A15 Nb3Al in Pm-3n | DFT-PBE | mass density 7.24 g cm⁻³ | energy relative to competing phases 37 meV atom⁻¹ | cohesive energy of the solid 6.28 eV atom⁻¹ | D(EF) 1.75 per eV per atom [measured: density 7.272 g/cm³ (X-ray)]